Simulation summary

an O vacancy with added H near the interface of amorphous HfO2 on amorphous SiO2, 2.7 Å into the amorphous HfO2 from interface 1; HISS (remark: one site in one model; a metastable level in HSE06; the passivant doesn't stay bonded at the defect; the same calculation in HSE06 missed its lab check); thermodynamic transition level ε(+2/+1) relative to the valence band maximum of amorphous HfO$_2$: 2.03 eV